crystal & space group & system & functional & result \\
\hline
trigonal zinc sulphide (ZnS) & P3m1 & Ti at the Zn position (site 3 of 8), 1 of 24 replaced & r2SCAN & total spin moment ms of the cell 2 μB; maximum atom-resolved spin moment 1.484 μB \\
tetragonal BaO6SrZr2 & I-42m & (100) surface plane, 5.8 Å thick film & PBEsol & ionization energy 5.1 eV \\
orthorhombic MoN4Zn3 & Pmn2_1 & Si at the N position (site 2 of 3), 1 of 16 replaced & BLYP & total spin moment ms of the cell 0.999 μB; maximum atom-resolved spin moment 0.353 μB \\
orthorhombic H4PtSr & Immm & (001) surface plane, 7.0 Å thick film & r2SCAN & electron affinity (EA) 3.9 eV \\